Computed values

With r²SCAN, we obtain for trigonal IrNi<sub>3</sub>Cu<sub>2</sub> (space group No. 164) a ΔE<sub>f</sub> of 0.1 eV atom⁻¹.
With N12-SX, we obtain for trigonal Ga<sub>2</sub>InPAs<sub>2</sub> (space group No. 156) (+3% biaxial strain in the (0001) plane, other dimensions held) a computed band-gap energy of 0.8 eV.
Calculations on trigonal PdRuF<sub>6</sub> (space group No. 147) with PBEsol (remark: doubtful) yield an energy difference ΔE with respect to the R-3 ordered configuration of 44.26 meV/atom.
With GLLB-SC, we obtain for tetragonal Ba<sub>3</sub>ZnAs<sub>2</sub>O (space group No. 123) (at 1 GPa) a computed band-gap energy of 1.6 eV.
With PET-OMAD-S (machine-learned potential), we obtain for tetragonal SrAuGe<sub>3</sub> (space group No. 107) a ΔE<sub>f</sub> of -0.5 eV atom⁻¹.
With HSE06, we obtain for orthorhombic BaYCuTe<sub>2</sub>Se (space group No. 36) a computed minimum direct energy gap of 1.581 eV.
Calculations on Sc2Ir (space group I4/mcm) with r2SCAN+rVV10 yield a DOS near E<sub>F</sub> (about ±0.2 eV) of 1.073 states/eV per atom.
Calculations on tetragonal digallium pentatelluride (space group No. 87) (+3% uniaxial strain along [100]) with r²SCAN (remark: doubtful) yield a hole effective mass (harmonic mean over directions) of 0.436 mₑ.
With PBEsol, we obtain for tetragonal CaAl<sub>2</sub>Te<sub>4</sub> (space group No. 97) (+1% biaxial strain in the (110) plane) a cell volume per atom of 31 Å³/atom.
With AM05, we obtain for monoclinic Zn<sub>5</sub>S<sub>2</sub>Se<sub>2</sub>Te (space group No. 12) (remark: doubtful: it includes the strain energy of another functional's geometry) a ΔE<sub>f</sub> of -0.4 eV atom⁻¹.
With HSE06, we obtain for Nb2V3Mo (space group R-3m) (-2% biaxial strain in the (0001) plane) a computed band-gap energy of 0.0 eV.
With optB88-vdW, we obtain for tetragonal YWO<sub>4</sub> (space group No. 88) a computed band-gap energy of 0.0 eV.